B on Al's site next to Si on Al's site in wurtzite AlN in P63mc (in its lowest form at each charge) was studied in r²SCAN (remark: not checked against measurements), where its minimum principal component of the elastic dipole tensor for q = 0 (positive = expansive) equals -15.7 eV, its intermediate principal elastic dipole component, charge 0 (sign convention: positive = expansive) equals -12.7 eV and its largest principal value of the elastic dipole tensor in charge state 0 (positive for lattice expansion) equals -0.8 eV.

The In–Ga complex (InSi–GaSi) in diamond cubic Si in Fd-3m (in its lowest form at each charge) was studied in r²SCAN, where its minimum principal component of the elastic dipole tensor for q = 0 (positive = expansive) equals -0.1 eV, its intermediate principal elastic dipole component, charge 0 (sign convention: positive = expansive) equals 13.7 eV and its largest principal value of the elastic dipole tensor in charge state 0 (positive for lattice expansion) equals 13.7 eV.

Within r²SCAN, Al at the Hf position (AlHf) in orthorhombic HfO2 in Pca21 (in its lowest form at each charge) (remark: not checked against measurements) is found to have a lowest eigenvalue of the elastic dipole tensor in charge state -1, with the Fermi level at the VBM (positive for lattice expansion) of -7.5 eV, an elastic dipole tensor, middle principal component, q = -1, E_F at VBM, positive if the defect expands the lattice of -5.4 eV and a largest principal value of the elastic dipole tensor in charge state -1 with the Fermi level at the VBM (positive for lattice expansion) of 3.8 eV.

Within HSE06, the H–H complex (H_i–H_i) in 4H-SiC (in its lowest form at each charge) (remark: the pair may not be bound; not checked against measurements) is found to have a lowest eigenvalue of the elastic dipole tensor in charge state -2, with the Fermi level at the VBM (positive for lattice expansion) of 3.6 eV, an elastic dipole tensor, middle principal component, q = -2, E_F at VBM, positive if the defect expands the lattice of 4.6 eV and a largest principal value of the elastic dipole tensor in charge state -2 with the Fermi level at the VBM (positive for lattice expansion) of 15.8 eV.

Au at the Ga position (AuGa) in β-Ga2O3 in C2/m (in its lowest form at each charge) was studied in HSE06 (remark: the supercell may bias an open shell's anisotropy; not checked against measurements), where its lowest eigenvalue of the elastic dipole tensor in charge state +1, with the Fermi level at the VBM (positive for lattice expansion) equals 3.7 eV, its elastic dipole tensor, middle principal component, q = +1, E_F at VBM, positive if the defect expands the lattice equals 5.6 eV and its largest principal value of the elastic dipole tensor in charge state +1 with the Fermi level at the VBM (positive for lattice expansion) equals 12.0 eV.

Within RPBE, Al at the Si position (AlSi) in C54 TiSi2 in Fddd (remark: not checked against measurements) is found to have a lowest eigenvalue of the elastic dipole tensor (positive for lattice expansion) of 2.0 eV, an intermediate eigenvalue of the elastic dipole tensor (positive for lattice expansion) of 3.2 eV and a largest eigenvalue of the defect force-dipole tensor (positive when the defect expands the lattice) of 4.8 eV.

The Co interstitial (Co_i) in hexagonal GaN (in its lowest form at each charge) was studied in DD-r2SCAN (remark: not checked against measurements), where its lowest eigenvalue of the elastic dipole tensor in charge state +1, with the Fermi level at the VBM (positive for lattice expansion) equals 7.4 eV, its elastic dipole tensor, middle principal component, q = +1, E_F at VBM, positive if the defect expands the lattice equals 15.1 eV and its largest principal value of the elastic dipole tensor in charge state +1 with the Fermi level at the VBM (positive for lattice expansion) equals 15.1 eV.

The C interstitial (C_i) in β-Si3N4 (in its lowest form at each charge) was studied in HSE06 (remark: not checked against measurements), where its lowest eigenvalue of the elastic dipole tensor in charge state -2, with the Fermi level at the VBM (positive for lattice expansion) equals -2.1 eV, its elastic dipole tensor, middle principal component, q = -2, E_F at VBM, positive if the defect expands the lattice equals 19.5 eV and its largest principal value of the elastic dipole tensor in charge state -2 with the Fermi level at the VBM (positive for lattice expansion) equals 21.0 eV.

Within DD-r2SCAN, the Zn–W complex (ZnGa–WIn) in monoclinic InGaZnO4 in P2/m (with its cations ordered, in its lowest form at each charge) (remark: not checked against measurements) is found to have a lowest eigenvalue of the elastic dipole tensor in charge state +2, with the Fermi level at the VBM (positive for lattice expansion) of -1.3 eV, an elastic dipole tensor, middle principal component, q = +2, E_F at VBM, positive if the defect expands the lattice of 7.2 eV and a largest principal value of the elastic dipole tensor in charge state +2 with the Fermi level at the VBM (positive for lattice expansion) of 17.4 eV.

Within r²SCAN, interstitial K in α-quartz SiO2 in P3221 (in the lowest form on its migration path) (remark: depends on the cell's size; not checked against measurements) is found to have a lowest eigenvalue of the elastic dipole tensor in charge state +1, with the Fermi level at the VBM (positive for lattice expansion) of 3.9 eV, an elastic dipole tensor, middle principal component, q = +1, E_F at VBM, positive if the defect expands the lattice of 6.4 eV and a largest principal value of the elastic dipole tensor in charge state +1 with the Fermi level at the VBM (positive for lattice expansion) of 11.9 eV.

The Ga interstitial (Ga_i) in theta-Al2O3 (in the lowest form on its migration path) was studied in PBEsol (remark: a rival form or path lies close; not checked against measurements), where its lowest eigenvalue of the elastic dipole tensor in charge state +1, with the Fermi level at the VBM (positive for lattice expansion) equals 13.8 eV, its elastic dipole tensor, middle principal component, q = +1, E_F at VBM, positive if the defect expands the lattice equals 24.2 eV and its largest principal value of the elastic dipole tensor in charge state +1 with the Fermi level at the VBM (positive for lattice expansion) equals 37.5 eV.

Within DD-r2SCAN, the H–F complex (H_i–F_O) in monoclinic ZrO2 in P21/c (in its lowest form at each charge) (remark: the pair may not be bound; not checked against measurements) is found to have a lowest eigenvalue of the elastic dipole tensor in charge state +2, with the Fermi level at the VBM (positive for lattice expansion) of -5.6 eV, an elastic dipole tensor, middle principal component, q = +2, E_F at VBM, positive if the defect expands the lattice of 1.3 eV and a largest principal value of the elastic dipole tensor in charge state +2 with the Fermi level at the VBM (positive for lattice expansion) of 8.7 eV.